Sm3Co9Ga2Si4 (Cmmm) by PBE -> mean atomic volume 14.4 Å^3/atom
C6H18Cr2N12 (R-3), -1.6% strain applied along the [1-100] axis by rVV10 (remark: doubtful) -> conduction-band effective mass 5.26 m0
FeIr6Al (P4/mmm), FM configuration by vdW-DF-cx -> D(E) averaged from about 0.4 eV below to about 0.4 eV above E_F 0.978 states/eV per atom, DOS spin polarization near E_F 14.48 %, largest local spin magnetic moment μ_spin 2.313 μB
FeSi-type PtAl, +1% strain applied along the [110] axis by LDA -> D(E) averaged from about 0.2 eV below to about 0.2 eV above E_F 0.209 states/eV per atom
CBr4 phase II, pressure: 6 GPa by HSE06+D3(BJ) (remark: doubtful) -> m_h* (harmonic average over directions) 0.924 m0
KBiSeTe (R3m) by r²SCAN (remark: doubtful) -> m_h* (harmonic average over directions) 1.714 m0
HfTa2S2Se4 (P3m1), (0001) biaxial strain, ε = +3% by rev-vdW-DF2 -> D(E) averaged from about 0.2 eV below to about 0.2 eV above E_F 0.671 states/eV per atom, ΔE vs. the undeformed cell 23.72 meV atom⁻¹, average in-plane stress (tensile positive) 5.417 GPa
EuCo4P3 (P4/mmm) by r²SCAN -> net magnetization 0.87 Bohr magnetons per atom
Ba3BiO (Pm-3m), (111) biaxial strain, ε = -1% by vdW-DF3-opt1 -> mean atomic volume 31.0 Å^3/atom
ordered HfTe0.5Se0.5 (P-6m2) by AM05 -> D(E) averaged from about 0.2 eV below to about 0.2 eV above E_F 0.300 states/eV per atom, mean Fermi velocity ⟨v_F⟩ 4.423 10⁵ m/s
NaCaLaBr6 (P3), in the NaSrLaBr6 lattice by HSE06 -> calculated band gap E_g 5.15 eV
AgGa6Sn (Cmmm), chemically ordered, P4/mmm by PBEsol -> D(E) averaged from about 0.4 eV below to about 0.4 eV above E_F 0.374 states/eV per atom
SrCu2GeSb2 (P-3m1), (0001) biaxial strain, ε = -2% by vdW-DF-C09 -> calculated band gap E_g 0.00 eV
InGaAl4Sb4P2 (Cm) by PET-OMAD-S (machine-learned potential) -> shear modulus (VRH average) 28.27 GPa, isotropic Young's modulus in the Voigt–Reuss–Hill (VRH) scheme 72.62 GPa, Poisson's ratio (Voigt–Reuss–Hill average) 0.284, empirically estimated Vickers hardness 4.268 GPa, longitudinal acoustic velocity (polycrystalline average) 4.635 km s⁻¹, v_t (polycrystal) 2.544 km s⁻¹
Hf6NiAs2 (P-62m), in the Ti6NiAs2 lattice by HSE06 -> D(E) averaged from about 0.2 eV below to about 0.2 eV above E_F 0.432 states/eV per atom
ordered Ge1.5Si1.5N4 (R3), (0001) biaxial strain, ε = -0.75% by GW (G₀W₀@r²SCAN) -> calculated band gap E_g 5.11 eV